Simulation summary

FeBi₁₆Ge₁₆Te₄₇ [P1] | r2SCAN+rVV10 | ΔE_f -0.15 eV/atom
EuIrGa3 [Pm-3m] | DFT (r2SCAN) | ΔE_f -0.62 eV/atom
W₃Si₄ [I4/mmm] | DFT (r2SCAN) | ΔE_f -0.27 eV/atom
GdBi3 [P63/mmc] | r2SCAN+rVV10 | ΔE_f -0.41 eV/atom
InIrGd [P-62m] | DFT (r2SCAN) | ΔE_f -0.77 eV/atom
CaB₂C₆ [Cccm], without spin polarization | DFT (r2SCAN) | ΔE_f -0.22 eV/atom
GaIn₃O₆ [R-3], without spin polarization | DFT (r2SCAN) | ΔE_f -1.89 eV/atom
Ni₃Pr₂Ge₅ [Ibam] | DFT-PBEsol | ΔE_f -0.72 eV/atom
Mg2HfS4 [Cmmm], no spin | DFT (r2SCAN) | ΔE_f -1.72 eV/atom
RuCo₅Sc₆ [Immm] | DFT (r2SCAN) | ΔE_f -0.34 eV/atom
Sc₃SiTe₂ [I4/mmm] | DFT (r2SCAN) | ΔE_f -1.14 eV/atom
La₃Ba₂Si₇ [P-62m] | DFT (r2SCAN) | ΔE_f -0.67 eV/atom